Compound, Theory, Remark, E_d for hopping along the lower side of the step edge [eV]
single tungsten adatom at a close-packed step of Au(100), r2SCAN+rVV10, "this method missed its lab check on barriers; the adatom is metastable, as it's lower once it enters or rearranges the surface", 0.700